ωB97M-V/SMD//B3LYP-D4 with 12 explicit outer waters run on [Fe(H2O)6]^3+ + NO3^- <=> [Fe(NO3)(H2O)5]^2+ + H2O (aqueous), ligand, in any protonation state: nitrate (remark: this method missed its lab check; the method's mean absolute error on like measurements is 1.8 log units) finished: base-10 logarithm of the binding constant K at 25 °C = -0.3, standard Gibbs free energy of reaction at 25 °C = 2.0 kJ/mol
r2SCAN-D4/SMD//B3LYP-D4 with no outer waters run on complexation equilibrium [Ce(C2H3O2)(H2O)7]²⁺ + C2H3O2⁻ ⇌ [Ce(C2H3O2)2(H2O)6]⁺ + H2O in water, ligand, in any protonation state: acetate (remark: the same calculation in ωB97M-V/SMD missed its lab check; the method's mean absolute error on like measurements is 8.8 log units; Ce's f orbital was held fixed, which can move it by several kJ/mol) finished: base-10 logarithm of the binding constant K at 25 °C = 7.1
ωB97M-V/SMD//B3LYP-D4 with no outer waters run on aqueous equilibrium [LaF5]²⁻ + F⁻ ⇌ [LaF6]³⁻ (remark: this method missed its lab check; the method's mean absolute error on like measurements is 8.1 log units) finished: base-10 logarithm of the binding constant K at 25 °C = 5.1, standard Gibbs free energy of reaction at 25 °C = -29.4 kJ/mol
r2SCAN-D4/SMD//B3LYP-D4 with 12 explicit outer waters run on [La(H2O)9]³⁺(aq) + C3H2O4²⁻(aq) ⇌ [La(C3H2O4)(H2O)8]⁺(aq) + H2O, ligand, in any protonation state: malonate (remark: the same calculation in ωB97M-V/SMD missed its lab check; the method's mean absolute error on like measurements is 1.9 log units) finished: base-10 logarithm of the binding constant K at 25 °C = 6.7